transition-state theory on r2SCAN+rVV10 predicts that a stepped Cu(100) surface with a single Ti adatom at a close-packed step (remark: this method missed its lab check on barriers) has a downhill hop rate across the step edge, per path, 25 °C of 0.0014 s⁻¹, a downhill hop rate across the step edge, per path, 100 °C of 1.8 s⁻¹, a downhill hop rate across the step edge, per path, 250 °C of 6500 s⁻¹ and a downhill hop rate across the step edge, per path, 400 °C of 610000 s⁻¹.